PET-OMat-S (machine-learned potential) gives Y2Rh2In (Immm) an incompressibility of 98 GPa.
rVV10 gives SnGeBi2Se5 (R3m) an incompressibility of 34 GPa.
DFT (PBEsol) gives In4AlSb3P2 (Cm) an incompressibility of 52 GPa.
PET-MAD-S 1.6 (machine-learned potential) predicts that Mo4Si3Ge (C2/m) has an incompressibility of 191 GPa.
MACE-MPA-0 (machine-learned potential) predicts that Hf4CoSi (I422) has an incompressibility of 144 GPa.
MACE-MPA-0 (machine-learned potential) gives Zr4In2BN (P-3m1) an incompressibility of 114 GPa.
rVV10 predicts that Sc2SnSi3O11 (P1) has an incompressibility of 47 GPa.
SevenNet-0 (machine-learned potential) predicts that RbKO (F-43m) has an incompressibility of 26 GPa.
hybrid DFT (HSE06) gives Ti3MoIr2 (Cmmm) an incompressibility of 238 GPa.
rVV10 predicts that MgPb2I6 (C2/m) has an incompressibility of 17 GPa.
PET-OMAD-S (machine-learned potential) gives Be5Sc (P6/mmm) an incompressibility of 102 GPa.
SevenNet-0 (machine-learned potential) predicts that Nb3C (Immm) (remark: doubtful: the cell is unstable against strain in DFT) has an incompressibility of 182 GPa.
PET-OMat-S (machine-learned potential) predicts that Lu6In3PN2 (C2/m) has an incompressibility of 77 GPa.
DFT (PBEsol) gives MgHgZnS3 (Cm) an incompressibility of 64 GPa.
PET-OMAD-S+D3(BJ) (machine-learned potential) gives Sr4Br3Cl5 (Pm) an incompressibility of 26 GPa.
hybrid DFT (HSE06) gives BaLaZn2Sn2 (P-3m1) an incompressibility of 48 GPa.
PET-MAD-S 1.6 (machine-learned potential) gives In2PtAg (P4/mmm) (remark: doubtful: it relaxed to a cell whose proportions differ from the given one's by over 8%) an incompressibility of 97 GPa.
EAM (force field) predicts that AgCu2Al (I-4m2) has an incompressibility of 119 GPa.
PET-OMAD-S (machine-learned potential) predicts that CaHfPt2Al (I-4m2) has an incompressibility of 111 GPa.
DFT (r2SCAN) gives ScAlN2 (P2/m) an incompressibility of 231 GPa.
hybrid DFT (HSE06) predicts that CaRu2Sb2 (I4/mmm) has an incompressibility of 106 GPa.
PET-OMat-S (machine-learned potential) predicts that Ag2Pt3Zn (P4/mmm) has an incompressibility of 156 GPa.
DFT (PBEsol) gives LiTiPdIn (F-43m) an incompressibility of 118 GPa.
GFN1-xTB (tight binding) predicts that Zr3WSSe7 (Pm) (remark: doubtful: it relaxed to a cell whose proportions differ from the given one's by over 8%) has an incompressibility of 48 GPa.